First-principles data

Q: What does hybrid DFT (HSE06) give for La(Sr) (site 2 of 2) in Fe₂O₉ScSr₃ (space group P-3m1) (site fraction 1/9)?
A: The density of electronic states g(E) within roughly 0.4 eV on either side of the Fermi level is 0.090 states/eV per atom, the spin polarization near EF is 98.56 %, the total spin magnetic moment of the cell is 22 Bohr magnetons and the largest single-site spin moment (m_max) is 3.472 Bohr magnetons.

Task: estimate the r2SCAN+SOC result for a (110)-oriented surface of Pt₅Ru (space group P4/mmm) (7.7 Å thick film).
Answer: calculated E_gap 0.00 eV

Task: estimate the hybrid DFT (HSE06) result for Mg(Cd) (next to 4 S) in ordered Cd₀.₂₅Zn₀.₇₅S₀.₇₅Se₀.₂₅ (space group P3m1) (site fraction 1/8).
Answer: calculated largest eigenvalue gap in the neighborhood of the Fermi level 1.814 eV and calculated highest occupied to lowest unoccupied eigenvalue gap 1.814 eV

Task: estimate the r2SCAN+SOC result for a neutral vanadium-on-Sb antisite (next to 10 Ti) in Sb₅Ti₁₀V (space group C2) (32-atom cell, μi = μi(pure element)) (remark: doubtful: it includes the strain energy of another functional's geometry).
Answer: energy of formation 2.35 eV

Task: estimate the HSEsol+SOC result for a (100)-oriented surface of HfMgZn (space group P4/nmm) (9.6 Å thick film).
Answer: work function Φ 3.51 eV

Task: estimate the hybrid DFT (HSE06) result for CdMg₂S₂Se (space group Cm).
Answer: effective mass of electrons 0.21 m_0

Q: What does hybrid DFT (HSE06) give for a (10-10)-oriented surface of Al₃Cu₂NiZr₃ (space group P-62m) (22.5 Å thick film)?
A: The calculated E_gap is 0.00 eV.

Task: estimate the DFT-PBEsol result for a (101)-oriented surface of Mo₂RhTa₃ (space group P4/mmm) (9.1 Å thick film).
Answer: density of electronic states g(E) within roughly 0.2 eV on either side of the Fermi level 0.894 states/eV per atom

Q: What does DFT-PBEsol give for ordered In₀.₄Ga₀.₆P₀.₈As₀.₂ (space group Imm2)?
A: The longitudinal wave velocity of the polycrystalline aggregate is 5.234 km s⁻¹, the aggregate shear-wave velocity VS is 2.957 km s⁻¹ and the elastic Debye temperature θD is 346.1 K.

Task: estimate the BEEF-vdW result for HfPd₄Pt₃ (space group Immm).
Answer: calculated E_gap 0.00 eV

Task: estimate the DFT (r2SCAN) result for Lu(La) in AlLaO₆Y₂ (space group Pmn2₁) (site fraction 1/4).
Answer: lattice parameter a 9.033 Å, unit-cell parameter b 5.536 Å, unit-cell parameter c 5.532 Å, doped-site bond distance d_avg, averaged over the 5 nearest neighbours 2.182 Å and change in cell volume per atom -0.601 %

Q: What does PET-MAD-S 1.6 (machine-learned potential) give for Ge(Bi) in BiMg₃Rh₃ (space group R-3m) (site fraction 1/4)?
A: The substitutional energy is -0.91 eV.